First-principles data

half-Heusler TiCoSb
functional: r²SCAN
largest linear electro-optic coefficient: 1.51 pm/V
largest EO figure of merit n³r: 120 pm/V
maximum n³r/ε with ε along the applied field: 4.07 pm/V
n: 4.294